Calculated properties

[PBEsol on HSE06 geometries] zinc-blende GaP in F-43m, Tc on Ga's site, charge -1, spin 1/2, about C3v symmetry, nucleus: P with 1 Tc at 2.33 Å and 3 Ga at 2.34 Å, 2.33 Å from the atom with the most spin: integrated spin magnetization in the atom's Voronoi volume = 0.079 electrons
[BEEF-vdW on rev-vdW-DF2 geometries] bare AlN(10-10), ordered monolayer of the carboxylic acid C13H23F3O2 (R-COOH → RCOO* + H*, R = 12,12,12-trifluorododecyl, H* on a surface anion), 3.24 molecules per nm², 1 per cell (remark: this kind of calculation missed its lab check; such changes were mostly too negative): work function shift relative to the uncoated surface, from the vacuum potential step in the absence of band bending = -0.56 eV
[r2SCAN ΔSCF on r2SCAN+rVV10 geometries] pristine TiN(100), surface Ti atom (bonded to 5 N and H, and to Si of the adsorbate; 0.1 Å below the adsorbate-free surface's top heavy atom) beside the adsorbed product of the step Si2H6 → SiH3* + SiH3*, adsorbed at a surface density of 0.86 × 10¹⁴ per cm² (remark: its lab check passed, but had no case like this; its calibration, in a metal, may not carry over; the product may have lower forms): Ti 2p3/2 binding energy (referenced to the Fermi level, calibrated to one measured line) = 454.83 eV
[RPBE//r2SCAN+rVV10] β-Si3N4(0001) with 6.0 NH2 and 6.0 NH per nm², reaction N-H* + Sn(iPr)(NMe2)3 → N-Sn(iPr)(NMe2)2* + HNMe2 (first ligand exchange), 1.50 nm² cell (remark: not checked against measurements): energy of adsorption of the unreacted species (exothermic taken as negative) = 0.50 eV, overall reaction energy ΔE (isolated reactants → isolated products) = 0.43 eV, reaction energy ΔE at the best site sampled, with reactants and products at infinite separation = 0.34 eV, ΔE (separated reactants → adsorbed products, before desorption) = 2.01 eV
[harmonic transition-state theory on optB88-vdW//rev-vdW-DF2] reaction Ru(C2H5)Cp(CO)2* → RuCp(CO)2* + C2H5* on Ru(0001) precovered with 5.0 C2H5 per nm², simulation cell of 1.59 nm² in the surface plane (remark: the same calculation in rev-vdW-DF2 missed its lab check on clean surfaces' barriers; the layer rearranges into a higher form than its reference, and a lower one may exist; the search may have missed a lower arrangement of the layer; any barrier to entering the layer is left out; may be too fast, as any rise to the separated fragments isn't counted): log10 of the reactive sticking probability at 300 °C, assuming no blocking by the layer = -1.7
[DFT-r2SCAN] P at the Σ3 (112)[1-10] symmetric tilt grain boundary in bcc W, substituting on the most compressed W site, one solute atom per 0.74 nm² (remark: this method missed its lab check): segregation energy relative to a substitutional site in bulk W (negative = favorable segregation) = -0.04 eV
[optB88-vdW//rev-vdW-DF2] reaction Ru(acac)2* → Ru(acac)* + acac* on Al/Ru-terminated RuAl(110), acac: acetylacetonate (remark: the same calculation in rev-vdW-DF2 missed its lab check; a much lower path may exist; DFT didn't follow the whole path): forward activation barrier from the adsorbed reactant = 1.68 eV
[r2SCAN+rVV10] initially bare hexagonal La2O3(0001), after replacing 1.7 O per nm² by 2 Cl each, 1.20 nm² cell: modification-induced vacuum level shift, measured against the potential deep inside the slab = 1.24 eV
[HSE06 on r2SCAN geometries] Si in Fd-3m, interstitial Na at the Frank partial of interstitial type, Burgers vector 1/3⟨111⟩, line along ⟨110⟩, fault plane (111), core structure: 5/7 ring, with every atom fourfold, one defect per 15.4 Å of line (remark: the same calculation in r2SCAN missed its lab check): defect–dislocation binding energy at E_F = E_V + 0.19 eV, positive for attraction = 1.09 eV, defect–dislocation binding energy at E_F = E_V + 0.8 eV, positive for attraction = 1.09 eV
[DD-RSH-CAM] ordered In0.125Al0.875N in Cm, monoclinic, Pd interstitial (Pd_{i}), chemically ordered alloy (remark: a lower state may be missing; less sure for a partly filled d or f shell; this method missed its lab check): (2+/3+) level relative to the valence band maximum = 0.47 eV, (2+/3+) level's depth below the conduction band minimum = 4.75 eV, (1+/2+) level relative to the valence band maximum = 1.63 eV, (1+/2+) level's depth below the conduction band minimum = 3.58 eV, (0/1+) level relative to the valence band maximum = 2.12 eV, (0/1+) level's depth below the conduction band minimum = 3.10 eV
[r2SCAN+rVV10] (Na, F) co-substituted perovskite CaTiO3 (1 Na on Ca sites and 1 F on O sites per 8 formula units), most stable of the arrangements considered, mechanically free, symmetry Pm, pseudocubic a, b, c from shortest to longest (remark: not checked against measurements; the perovskite cell's tilts and polarity may come from its cation order; the cell is polar, so this may be a frozen ferroelectric's response; includes local shifts around the defects): ionic polarisation (point-charge model, formal valences) = 12.9 μC/cm2
[PBEsol on rescaled r2SCAN geometries] Ta2N in P-31m, trigonal, B bound to the N vacancy, most stable of the inequivalent N sites, B next to 6 Ta, N vacancy formation counted, B source B2H6 → H2, removed N referenced to pure N (remark: not checked against measurements): solution energy without ZPE correction = 1.62 eV, impurity solution energy after r2SCAN zero-point correction = 1.32 eV
[PBEsol ΔSCF on r2SCAN+rVV10 geometries] pristine cobalt (0001) substrate, Ru atom (bonded to 6 C, and to 4 Co of the surface) of intact adsorbed RuCp2, adsorbed at a surface density of 1.19 × 10¹⁴ per cm² (remark: not checked against measurements; partly dissociated, with a bond stretched by over 18%; at best metastable, as a reacted form is lower; about the mean of a spin-split line; less sure for a transition metal in a compound): core-level Ru 3d5/2 binding-energy shift (relative to Ru bonded to 10 C in gaseous RuCp2, after adding the adsorbate-free surface's work function) = -0.95 eV
[rev-vdW-DF2] AlI2 on the Al/Cu-terminated η2-CuAl(001) surface, with a the longest and b the shortest cell axis (remark: some starts fell apart, so it may be short-lived): minimum Al(ads)-Al(surf) bond distance = 2.52 Å, shortest Al-Cu distance (adsorbate Al, surface Cu) = 2.65 Å, shortest I-Al distance (adsorbate I, surface Al) = 2.89 Å, length of the Al–I bond in the adsorbed state = 2.66 Å
[LAK on r2SCAN geometries] Sn_Mg-doped MgZnO2 (Pmc21) at 6.25% site fraction, 1.3×10²¹ Sn/cm³, ordered-alloy model without spin-orbit coupling, periodic arrangement of neutral dopant atoms, undoped bulk r2SCAN cell dimensions (remark: not checked against measurements): calculated mean energy of the lowest impurity band in the gap above the valence band edge = 0.09 eV, calculated bottom of the lowest impurity band in the gap, above the valence band edge = 0.05 eV, calculated lowest in-gap IB top above the VBM = 0.13 eV, filling fraction of the lowest-lying in-gap impurity band = 100 %, PDOS weight on Sn of the lowest in-gap impurity state = 0.0 %, fraction on the neighbours of Sn of the lowest impurity band in the gap = 20 %
[DFT-r2SCAN] amorphous In-Ga-Zn oxide (In:Ga:Zn = 1:4:1), O atom (bonded to 1 In, 2 Ga and 1 Zn; 2.43 Å from the defect) at interstitial H (charge -1; as H on metal; nearest metals Ga at 1.7 Å, Ga at 1.8 Å, Ga at 2.6 Å, Zn at 2.7 Å and In at 3.1 Å) (remark: not checked against measurements; a learned potential made the glass; usually not the lowest form at this charge; without the cell's charged background, about 0.2 eV higher per unit of positive charge; with the core hole its sign may differ): O 1s XPS binding energy shift (initial-state approximation) referenced to the mean of all O sites in the defect-free film = 0.41 eV, initial-state O 1s core-level binding energy shift relative to the same atom in the defect-free structure = 0.00 eV
[DFT-r2SCAN] Al3Sc in Pm-3m, free-standing 0.71 nm thick (111) film, 3 atomic layers, with 3.5 N atoms/nm² adsorbed in an ordered layer on the top face, 300 K, current along [10-1] (remark: not checked against measurements; for the clean film: very sensitive to the Fermi level): ballistic conductance relative to the clean film along the same crystal direction = 1.52
[PBE0-D3(BJ) on r2SCAN+rVV10 geometries] trigonally bonded (sp²) a-BN, reaction B-N + HCl → B-Cl + H-N of one molecule with one B-N bond, single typical site: bond length 1.47 Å, B under attack with 3 N neighbors, departing N with 3 B neighbors and angles to the bond of 110° and 122° (remark: the glass is a bond-switching model): calculated electronic gap of the cell at k = 0 before the gas molecule enters = 4.21 eV
[HSE06 + one-dimensional multiphonon theory] antiferrodistortive TiSrO3, Au-for-Ti substitution (Au_{Ti}), spin magnetic moments of 0 and 1 μB in charge states -1 and -2, respectively (remark: one charge is never the lowest (negative U); depends on the cell's size; may include a distortion of the host itself; from an extrapolated curve; other routes probably dominate; such values missed their lab check badly, and real capture can be far faster): direct non-radiative multiphonon capture cross-section for holes at 300 K, defect initially in charge state -2 = 1.6e-18 cm², direct non-radiative multiphonon capture cross-section for holes at 150 K, defect initially in charge state -2 = 1e-18 cm², direct non-radiative multiphonon capture cross-section for holes at 450 K, defect initially in charge state -2 = 3.8e-18 cm², hole capture coefficient C_p at 300 K by direct multiphonon capture, initial charge state -2 = 1e-11 cm³/s, E_a of the hole-capture cross-section σ_p(T) around 300 K (initial charge state q = -2) = 0.04 eV
[HSE06 on r2SCAN geometries] a-InGaZnO (In:Ga:Zn = 3:1:1), In atom (bonded to 5 O at 2.08 to 2.23 Å), pristine, quenched model 7 (remark: such values missed their lab check, which had only other elements; a learned potential made the glass; the sign means little, as η is near 1): C_Q(¹¹⁵In) = 160 MHz
[r2SCAN+rVV10] (101) face of α-cristobalite (SiO2) bearing 4.9 single silanols (≡Si–OH) per square nanometre, reaction Sn-O-H* + ZnEt2 → Sn-O-ZnEt* + C2H6 (next cycle's ligand exchange; following O-H* + SnCl4 → O-SnCl3* + HCl and then O-SnCl3* + H2O → O-SnCl2(OH)* + HCl and then O-SnCl2(OH)* + H2O → O-SnCl(OH)2* + HCl and then O-SnCl(OH)2* + H2O → O-Sn(OH)3* + HCl; the grafted Sn is bonded to one O and one OH of the surface), periodic cell with a 1.63 nm² cross section (remark: not checked against measurements; the starting surface has a lower form): energy of adsorption of the unreacted species (exothermic taken as negative) = -0.85 eV, overall reaction energy ΔE (isolated reactants → isolated products) = -1.47 eV, reaction energy ΔE at the best site sampled, with reactants and products at infinite separation = -1.55 eV, ΔE (separated reactants → adsorbed products, before desorption) = -1.77 eV, desorption energy of the gas-phase product = 0.31 eV
[RPBE] Al replacing Si at the coincidence-lattice interface between Si-terminated CoSi2(111) and N-terminated TaN(0001) in the WC structure, one solute atom per 0.86 nm², with TaN strained -2.2% and -2.2% to fit a 7:12 surface-cell match at 10.9° rotation (remark: not checked against measurements; an idealized interface, with no sites tried inside the TaN; a lower structure may exist; the clean interface may be only metastable): solute segregation energy to the energetically preferred site from a substitutional site in bulk CoSi2 (negative if bound) = -0.80 eV
[r2SCAN ΔSCF on r2SCAN+rVV10 geometries] bare monoclinic ZrO2(-111), Cl atom (bonded to Mo; Cl-Mo 2.28 Å) of intact adsorbed MoOCl4, coverage 0.75 per nm² (remark: its lab check passed, but had no case like this; partly dissociated, with a bond stretched by over 18%): Cl 2p3/2 binding energy (referenced to the vacuum level of the adsorbate-free surface, calibrated to one measured line) = 204.09 eV
[RPBE ΔSCF on r2SCAN+rVV10 geometries] bare C54-TiSi2(001), C atom (bonded to 3 H and N; C-N 1.44 Å) of intact adsorbed SiH(NMe2)3, coverage 0.64 per nm² (remark: its lab check passed, but had no case like this; the thin slab distorts; the surface is metastable, as it has a lower form): C 1s binding energy (referenced to the Fermi level, calibrated to one measured line) = 286.25 eV
[HSE06 ΔSCF] amorphous SiO2 on amorphous InGaZnO4, O atom (bonded to 1 N at 1.37 Å and 2 Ga at 2.00 to 2.03 Å; bonded to the added N; 2.6 Å into the amorphous InGaZnO4 from the interface) at an O vacancy with 2 N in place of 2 O beside it (charge +5; spin moment 1 μB; 1.4 Å into the amorphous InGaZnO4 from the interface) in a stack (remark: atoms' shifts narrowly missed their lab check; one small model of the interface; the mean of any spin-split line; includes a wider rearrangement of the stack; an unsure alignment; atoms move off their sites; the defect has rebonded away from its first site): O 1s BE shift (reference: mean peak position inside the amorphous InGaZnO4, defect absent) = 3.50 eV
[LAK on r2SCAN geometries] a-InGaZnO (In:Ga:Zn = 5:1:3), In atom (bonded to 5 O and 1 H; to 6 O without the defect; 2.00 Å from the defect) at an O vacancy holding one H (charge +1; as H on metal; the missing O was bonded to 3 In and 1 Zn; nearest metals Zn at 1.9 Å, In at 2.1 Å, In at 2.2 Å, In at 2.8 Å and Zn at 3.0 Å) (remark: such values missed their lab check, which had only other elements; a learned potential made the glass): C_Q(¹¹⁵In) = 130 MHz
[r2SCAN molecular dynamics] amorphous HfO2 with 6.7 OH per nm², then with OH replaced by Cl at 3.3 per nm², recoil ejection of HfCl2 from the surface, HfCl2 kicked as a unit along the outward surface normal, shared ligands included, bound by 5 Hf-O and 2 Cl-Hf bonds, Hf 3.39 Å below the topmost atom, 1.19 nm² supercell, T = 0 K (remark: not checked against measurements; may be off, as the trajectory didn't conserve energy well; a learned potential made the glass): outward E_kin of HfCl2(OH)2 after escape (estimate for 19.18 eV recoil) = 0.25 eV
[rev-vdW-DF2] the reaction 1/3 [CuCl]3(g) + 1/2 HCHO(g) → Cu(s) + 1/2 CO(g) + HCl(g) (remark: this method missed its lab check, putting depositions too far uphill): ZPE-uncorrected reaction energy (electronic energies only) = -0.03 eV, reaction free energy at 200 °C with each gas at 1 bar = -0.47 eV, reaction free energy at 300 °C with each gas at 1 bar = -0.55 eV, reaction free energy at 400 °C with each gas at 1 bar = -0.63 eV
[HSE06 ΔSCF on r2SCAN geometries] cubic Sc2O3 in Ia-3, Al on Sc's site next to F on O's site, charge +1, on the Sc site with 6 O at 2.12 Å, atom: Al with 5 O at 1.85 to 1.94 Å and 1 F at 2.29 Å, part of the defect (remark: such values missed their lab check, which had only other elements): Al 2p core-level shift with respect to Al_Sc in the 0 charge state = 0.44 eV
[DFT-r2SCAN] initially clean Al(100) surface with Cl at a coverage of 6.3 × 10¹⁴ cm⁻², recoil ejection of AlCl from the surface, kick along the outward normal to the group fragment of 1 Al and 1 Cl as a whole with ligands that it shared with its neighbours, which has 7 Al-Al and 1 Cl-Al bonds to the surface and whose Al lies 5.03 Å below the highest atom, 1.27 nm² cell at 0 K (remark: this method missed its lab check on differences between elements' cohesive energies): frozen-atom removal energy (to take neutral fragment of 1 Al and 1 Cl far away with every atom frozen) = 4.11 eV
[PBEsol on rescaled r2SCAN geometries] PtAl in P213, free-standing 0.73 nm thick (100) film, 6 atomic layers, both faces Al/Pt-terminated and cut 0.92 Å above the next Al/Pt layer, with 4.2 O atoms/nm² adsorbed in an ordered layer on the top face, 300 K, current along the less conductive in-plane <100> axis (remark: not checked against measurements): ballistic-limit G/W = 2.87 G₀/nm, Sharvin conductance per unit cross section G_Sh/A = 0.305 ×10¹⁵ S/m², area-normalized ballistic conductance relative to bulk = 1.46, CRTA conductivity divided by the bulk value at identical τ = 0.810, ballistic conductance relative to the clean film along the same crystal direction = 0.636
[r2SCAN+rVV10] single-layer NbOI2 with the NbOI2 structure, paraelectric structure with the lattice parameters of the polar phase, at a biaxial strain of +1% (remark: not checked against measurements): E_tot − E_tot(polar) = 65.91 meV per 8-atom cell